Simulation summary

Q: What does r²SCAN give for SrNi3Au2 (space group #191)?
A: The plasma frequency is 4.06 eV, the rms Fermi velocity is 3.95 ×10⁵ m/s, the resistivity times mean free path is 15.3 ×10⁻¹⁶ Ω m², the lowest plasma frequency is 3.48 eV, the highest plasma frequency is 5.01 eV and the resistivity times mean free path along best axis is 11.1 ×10⁻¹⁶ Ω m².

Task: estimate the HSE result for CeBi2MnO6 (space group #146).
Answer: sizes of the largest moments within atomic spheres (Mn) 4.24 μB